Compound & Symmetry & Functional & Remark & Result \\
\hline
α-hafnium tungstate & - & r2SCAN & without LO-TO splitting & highest zone-center phonon 1042 cm⁻¹ \\
CdZn3O4 & Pmn21 & r2SCAN & - & powder d 24.0 pm/V; largest d with pump and harmonic polarised alike 46.4 pm/V; Miller ratio 0.379 pm/V \\